* AgPd2Zn (Fm-3m): MACE-MPA-0 (machine-learned potential) formation energy per atom -0.29 eV per atom
* Mg2CdSe2Te (Cmc2_1): DFT (PBEsol) formation energy per atom -0.89 eV per atom
* CsNaVF2Br4 (I-4m2): DFT (PBEsol) formation energy per atom -1.83 eV per atom
* La6Co2Pd (P-31m): SOGGA formation energy per atom -0.12 eV per atom
* V5OsSi2 (P-4m2): r2SCAN meta-GGA formation energy per atom -0.62 eV per atom
* AuInO2 (P6_3/mmc): MACE-MPA-0 (machine-learned potential) formation energy per atom -1.11 eV per atom
* In3Al3As4Bi2 (Cm): DFT-LDA (remark: doubtful: it includes the strain energy of another functional's geometry) formation energy per atom -0.15 eV per atom
* MnPd9Au2 (P4/mmm): BEEF-vdW formation energy per atom -0.13 eV per atom